(110) tetragonal Co4Ga5Mn surface (P4/mmm), t_film = 5.9 Å by GGA-PBEsol (remark: doubtful) -> spin polarisation in the vicinity of the Fermi level -18.75 %
CoNi5Cu4 (P4/mmm), (110) surface, 3.5 Å film by GGA-PBEsol (remark: doubtful) -> spin polarisation in the vicinity of the Fermi level -69.08 %
Ti2Co3Ni (R-3m), Sc substituting for Ti, 1 in 8 by MVS -> spin polarisation in the vicinity of the Fermi level -35.16 %, M_tot per cell 12.21 Bohr magnetons, largest local magnetic moment (spin contribution) 1.643 Bohr magnetons
cubic FeNi2O4 (Fd-3m) by GGA-PBEsol (remark: doubtful) -> spin polarisation in the vicinity of the Fermi level -52.74 %, largest local magnetic moment (spin contribution) 3.367 Bohr magnetons
(111) cubic B6Tb surface (Pm-3m), t_film = 7.1 Å by GGA-PBEsol -> spin polarisation in the vicinity of the Fermi level -86.04 %, largest local magnetic moment (spin contribution) 5.776 Bohr magnetons
rhombohedral O6TaTiV2 (R3), tungsten on the vanadium site (W(V)) (site 1 of 2), 1/8 substitution by r²SCAN+rVV10 -> spin polarisation in the vicinity of the Fermi level -21.96 %, M_tot per cell 19 Bohr magnetons, largest local magnetic moment (spin contribution) 2.140 Bohr magnetons
LaNiO3 (R-3c), Rh substituting for Ni, 12.5% Rh by r2SCAN meta-GGA (remark: doubtful) -> spin polarisation in the vicinity of the Fermi level 63.68 %, M_tot per cell 7.001 Bohr magnetons
hexagonal CoRh3 (P6_3/mmc), platinum on the rhodium site (PtRh), 1/18 substitution by GGA-PBEsol -> spin polarisation in the vicinity of the Fermi level 2.17 %
D019 Co3W by GGA-PBEsol -> spin polarisation in the vicinity of the Fermi level -4.27 %, largest local magnetic moment (spin contribution) 0.315 Bohr magnetons
CaLa2Ir, (11-20) film, about 8 Å thick (on the ordered crystal's own axes), with Y for the outermost Ca by GGA-PBEsol -> spin polarisation in the vicinity of the Fermi level 15.50 %
(11-20) rhombohedral CoCu surface (R-3m), t_film = 5.0 Å by HSE06 hybrid DFT (remark: doubtful) -> spin polarisation in the vicinity of the Fermi level 13.20 %
GeTiTe3 (R-3) by r²SCAN+D3(BJ) (remark: doubtful) -> spin polarisation in the vicinity of the Fermi level 64.37 %
ScV2AlO6 (R3), Ge substituting for Al, 1 in 4 by r²SCAN+rVV10 -> spin polarisation in the vicinity of the Fermi level 100 %, M_tot per cell 17 Bohr magnetons, largest local magnetic moment (spin contribution) 1.790 Bohr magnetons
Mg4MnNi7 (Cmm2), close pair by GGA-PBEsol (remark: doubtful) -> spin polarisation in the vicinity of the Fermi level 0.61 %, M_tot per cell 5.908 Bohr magnetons
Co3Ag3Cu (R3m), (11-20) surface, 4.0 Å film by r2SCAN meta-GGA (remark: doubtful) -> spin polarisation in the vicinity of the Fermi level -43.99 %
(100) tetragonal CeGe2Rh2 surface (I4/mmm), t_film = 4.1 Å by HSE06 hybrid DFT (remark: doubtful) -> spin polarisation in the vicinity of the Fermi level -3.09 %, largest local magnetic moment (spin contribution) 0.974 Bohr magnetons
Hf3Ti2VN6 (P3m1), neutral N vacancy (site 4 of 6), 48-atom cell by GGA-PBEsol -> spin polarisation in the vicinity of the Fermi level 1.33 %, M_tot per cell 0.339 Bohr magnetons, largest local magnetic moment (spin contribution) 0.598 Bohr magnetons
tetragonal Ba2EuO6Ta (I4/m), fluorine on the oxygen site (FO) (6-fold site), 1/18 substitution by r2SCAN meta-GGA -> spin polarisation in the vicinity of the Fermi level 100 %, M_tot per cell 19 Bohr magnetons
rhombohedral N4TiV2Zr (R3m), nickel on the vanadium site (Ni(V)) (site 1 of 4), 25% Ni doping by MGGAC -> spin polarisation in the vicinity of the Fermi level 32.52 %, largest local magnetic moment (spin contribution) 1.507 Bohr magnetons
(100) tetragonal Co3FeSc4 surface (I4/mmm), t_film = 6.5 Å by HSE06 hybrid DFT (remark: doubtful) -> spin polarisation in the vicinity of the Fermi level -2.86 %
B4Mn, (010) film, thickness ~11 Å, C replacing the outermost B atoms by r2SCAN meta-GGA -> spin polarisation in the vicinity of the Fermi level -0.24 %, largest local magnetic moment (spin contribution) 1.744 Bohr magnetons
AgCu8Pt3, (001) film, thickness ≈ 13 Å, indexed as {111} in the underlying cubic cell, Co substituted for the outermost Cu by HISS (remark: doubtful) -> spin polarisation in the vicinity of the Fermi level 2.56 %
orthorhombic Cu2O3Sr (Cmmm), titanium on the strontium site (TiSr), 1/6 substitution by r²SCAN+rVV10 -> spin polarisation in the vicinity of the Fermi level -38.25 %, largest local magnetic moment (spin contribution) 0.577 Bohr magnetons
orthorhombic FeNiO4Sn (Imma) by optPBE-vdW -> spin polarisation in the vicinity of the Fermi level -43.95 %, largest local magnetic moment (spin contribution) 3.402 Bohr magnetons